crystal  symmetry  case  method  remark  result
clean ruthenium (0001) surface  -  reaction CCTBA → Co2(CO)6* + C6H10* (CCTBA = dicobalt hexacarbonyl tert-butylacetylene), cell footprint 1.01 nm², gas pressure set to 10 Pa  transition-state theory on rev-vdW-DF2//r2SCAN+rVV10  this method missed its lab check on sticking probabilities; a higher saddle may lie on the way; crowded by its periodic images; other bonds change too; the adsorbed molecule has a nearly broken bond; the product can fall back, so it assumes a further step that takes 1 s; the saddle covers only part of the step; the saddle may be that of another motion; with estimated vibrations  log10 of net reaction events per site per second at 150 °C, disregarding competing reactions 3.5; log10 of net reaction events per site per second at 250 °C, disregarding competing reactions 2.9; log10 of net reaction events per site per second at 350 °C, disregarding competing reactions 2.5; log10 of net reaction events per site per second at 450 °C, disregarding competing reactions 2.3
formation of ScI2* and I* from adsorbed ScI3 on (010)-oriented ScSi with Sc/Si surface termination (Miller indices for c < a < b)  -  -  harmonic transition-state theory on rev-vdW-DF2  this method missed its lab check on barriers; the program warned about an electronic state  log10 of the reverse reaction rate per site in s⁻¹ at unit coverages and 300 °C 9.3
rhombohedral lanthanum aluminate  -  diffusion of interstitial H, path: the lowest for long-range travel within one plane, charge -1  HSE06  rough, as the host's stress is far from linear; a rival form or path lies close; not checked against measurements  minimum eigenvalue of ΔPij = Pij(saddle) − ⟨Pij(ground state)⟩, averaged over orientations, P being the elastic dipole tensor (positive for expansion) -4.7 eV; ΔP2 (ΔP1 ≤ ΔP2 ≤ ΔP3), principal values of the saddle-point elastic dipole minus the orientation-averaged ground-state dipole, positive = expansive 4.8 eV; largest eigenvalue of ΔPij = Pij(saddle) − ⟨Pij(ground state)⟩ averaged over orientations (positive for lattice expansion) 22.4 eV
polar o-ZrO2 with 3.12% of the cations replaced by Ba and 1.56% of the O sites left vacant as compensation  -  (111) film, -1% epitaxial strain, one Zr31BaO63 SQS supercell  LDA  not checked against measurements  εr^S (static, mean) 24.3; εzz^S (static, z along the film normal) 25.0; tr(ε∞)/3 5.48; εa at fixed strain (static, long axis) 21.1; static dielectric constant along b at fixed strain 25.2; κ along the polar axis c (static, fixed strain) 26.6
p-OSG (SiCOH) with 2 CH3 per 3 Si (cell composition Si27C18O45H54)  -  reaction Si-O + HF → Si-F + H-O of one molecule with one Si-O bond, attack on Si bonded to 3 O and 1 C, cleaving one typical 1.63 Å bond to O that bridges 2 Si at 133°  r2SCAN+rVV10  this method missed its lab check on reaction energies; the glass is a bond-switching model  ΔG of reaction at 25 °C, 1 bar per gas 0.13 eV; ΔG of reaction at 400 °C, 1 bar per gas 0.69 eV; ΔG of reaction at 900 °C, 1 bar per gas 1.40 eV
InGaZnO4 in a low-density amorphous state at 5.24 g/cm³  -  Ga atom (bonded to 4 O at 1.82 to 1.87 Å), undefected host, quenched structure no. 1  LAK on r2SCAN geometries  such values missed their lab check; a learned potential made the glass  ⁷¹Ga NMR quadrupolar coupling parameter C_Q 12.7 MHz
Ga2O3 with an amorphous structure  -  Ga atom (bonded to 4 O at 1.79 to 1.89 Å), undefected host, quenched structure no. 2  LAK on r2SCAN geometries  such values missed their lab check; a learned potential made the glass; the sign means little, as η is near 1  ⁷¹Ga NMR quadrupolar coupling parameter C_Q 14.0 MHz
amorphous Ga-Zn-O with Ga:Zn = 1:2  -  O atom (neighbours Ga at 1.82 Å (which has 3 O), Zn at 1.96 Å (5 O), Zn at 2.04 Å (4 O); 3.03 Å from the defect) at an O vacancy (charge +1; the missing O was bonded to 1 Ga and 2 Zn; nearest metals Zn at 1.4 Å, Ga at 1.8 Å, Zn at 3.0 Å, Zn at 3.3 Å and Ga at 3.4 Å)  LAK on r2SCAN geometries  a learned potential made the glass; this form is never the stable one in HSE06  s-like net spin within the atom's PAW radius 0.004 electrons; l = 1 projected spin population in the atom's PAW augmentation sphere 0.058 electrons
4H-silicon carbide  -  Vac_C-Vac_Si pair, 4H polytype, charge 0, spin 1, on the hexagonal site of Si and the quasi-cubic site of C, about Cs symmetry, nucleus: C with 4 Si at 1.88 to 1.91 Å, 2.97 Å from the atom with the most spin, mean of 2 alike  DD-PBE0 on HSE06 geometries  the ground state is unsure  A_iso(¹³C) 6.27 MHz; axial component b of the carbon-13 hyperfine tensor (A∥ = a + 2b) 1.59 MHz; local spin population from Voronoi analysis 0.029 electrons
one Ta atom on free-standing pristine hexagonal bilayer SiO2  -  -  r2SCAN+rVV10  not checked against measurements; a lower path may be missing; a trap on the path costs more to leave; assumes that the spin changes freely  energy barrier for passing through the monolayer from the landing site 0.72 eV
Ti2N  P42/mnm  C trapped at a vacancy of Ti, C next to 6 Ti and 1 N  r2SCAN  -  Bader charge on C -1.86 e; carbon atomic volume V from Bader partitioning 12.2 Å^3
indium phosphide  -  Al_i defect, 1×10²⁰ cm⁻³ of defects in the +3 charge state, neglecting phonon-carrier scattering  PBEsol (partly with r2SCAN force constants) + T-matrix and Boltzmann transport  the same calculation in r2SCAN missed its lab check on dopants that give free carriers; the defect's scattering is probably a little low  κ_lat at 300 K with boundary scattering (L = 20 nm) 3.01 W/m-K; κ_lat at 300 K with boundary scattering (L = 100 nm) 5.77 W/m-K; κ_lat at 300 K with boundary scattering (L = 1000 nm) 11.2 W/m-K
interstitial O in amorphous In-Ga oxide (In:Ga = 2:1)  -  at a site where it rests at charge 0 as a peroxide ion, with O bonded to Ga at 1.90 Å, In at 2.28 Å, and O bonded to Ga at 1.89 Å, In at 2.48 Å  HISS  a learned potential made the glass; not checked against measurements, and a related check on crystals missed; a single hole may be bound too weakly; one site in one model; a lower form of another sort isn't counted  effective U parameter (correlation energy) -1.27 eV
NiNb4Si  P4/mcc, #124  geometry optimized at the r²SCAN level  PBEsol  -  mean Fermi velocity vF 2.35 ×10⁵ m/s
polar o-HfO2 with 3.12% of the cations replaced by Ca and 1.56% of the O sites left vacant as compensation  -  (111) film, -2% epitaxial strain, one Hf31CaO63 SQS supercell  r2SCAN  not checked against measurements  εr^S (static, mean) 20.6; εzz^S (static, z along the film normal) 22.5; tr(ε∞)/3 4.66; εa at fixed strain (static, long axis) 18.3; static dielectric constant along b at fixed strain 21.6; κ along the polar axis c (static, fixed strain) 21.9
Ti_W–H_ad defect pair in a free-standing trigonal-prismatic (2H) WSe2 monolayer  -  -  HSE06  the same atoms are lower as another defect; not checked against measurements  formation energy when neutral (from hcp Ti, H2 gas and bcc W) -0.15 eV
fcc Ir Σ5 (001) twist grain boundary containing Si  -  1 solute atom per 0.74 nm²  r2SCAN  not checked against measurements  E_seg^FS (substitutional site in bulk Ir → as-cleaved surface site, negative = bound) -1.34 eV
tantalum carbide  Fm-3m, #225  (111)-oriented surface, C termination, Ta site 0.94 Å deeper than the outermost atom, 15.5 Å slab with Ta-terminated back face, cleaved at a 1.29 Å interplanar gap, geometry optimized with 1×1 periodicity  r2SCAN  -  out-of-plane displacement Δz from the bulk site (positive outward) 0.15 angstrom; in-plane shift Δr∥ from the bulk lattice site 0.00 angstrom; partial charge from Bader analysis 2.02 e; nearest Ta–C separation 2.051 angstrom
aqueous complexation reaction [Fe(H2O)6]³⁺ + H2NSO3⁻ = [Fe(H2NSO3)(H2O)5]²⁺ + H2O  -  ligand, in any protonation state: sulfamate  r2SCAN-D4/SMD//B3LYP-D4 with no outer waters  the same calculation in ωB97M-V/SMD missed its lab check; the method's mean absolute error on like measurements is 8.8 log units  log stability constant (log₁₀ K) at 25 °C 7.1
silicon  -  B_Si-H_i pair, most stable configuration of each charge state  HSE06  -  Ω_rel at q = 0 -7.0 Å^3; dE_f/dε for biaxial strain in the (001) plane, tension positive, q = 0 54 meV/%; dE_f/dε for uniaxial stress ∥ [110] (ε > 0 in tension, q = 0, min. over orientations) 4 meV/%; rate of change of the formation energy with uniaxial-stress tensile strain along [110], q = 0, highest value over orientations 46 meV/%
isolated neutral Cl–I diatomic system  -  lowest-lying state found, central collision (b = 0), energy in the centre-of-mass frame  scalar-relativistic MP2  not checked against measurements  distance of closest approach at 1000 eV 0.593 angstrom
free-standing HfO2 slab (parent phase: tetragonal P42/nmc, orientation: (001), cation layers: 6)  -  Miller indices referred to a 3.6 × 3.6 × 5.2 Å cell, 2 H2O adsorbed per 25 Å² surface cell on each side  one-shot HSE06 on r2SCAN+rVV10 orbitals and geometries  the same calculation in r2SCAN+rVV10 missed its lab check; the film left that phase as it relaxed, and what it became depends on the search  energy of adsorption on the initially bare film, per H2O (negative when energetically favoured) -1.364 eV
Si–N bond-breaking reaction between H3PO4 and Si(NH2)2F-NHSiH3 (silicon nitride in the cluster approximation) under aqueous conditions  -  1 further explicit water, etchant at 1 mol/L, associative path  r2SCAN-D4/SMD//B3LYP-D4  this method missed its lab check; probably overstates the barrier, as another protonated group would leave first; ωB97M-V's Si-N barriers are far below those from measured etch rates  Gibbs energy of activation at 25 °C taken as the largest increase from the reactants or any preceding minimum 31.0 kJ mol⁻¹; log10(k_Eyring/s⁻¹) per bond at 25 °C with 1 mol/L etchant 7.4
m-ZrO2(-111) hydroxylated with 4.5 bridging OH nm⁻²  -  reaction O-H* + Hf(NMe2)4 → O-Hf(NMe2)3* + HNMe2 (Hf(NMe2)4 = tetrakis(dimethylamido)hafnium) at a full inhibitor layer of butanal (bound by butanal + H* → C4H9O*; 3.0 per nm²), simulation cell cross-section 1.33 nm²  r2SCAN+rVV10  an unconfirmed saddle  Bader partial charge on the reacting O atom in the transition-state structure -1.37 e; Bader partial charge on the reacting H atom in the transition-state structure 0.56 e; Bader partial charge on the reacting Hf atom in the transition-state structure 2.46 e; Bader partial charge on the reacting N atom in the transition-state structure -1.26 e